Formula	Symmetry	System	Theory	d_min(Be–F), q = -1 [Å]	Be dopant offset from the lattice site at q = -1 [Å]
α-AlF3	R-3c	Be on Al's site	DD-RSH-CAM	1.74	0.01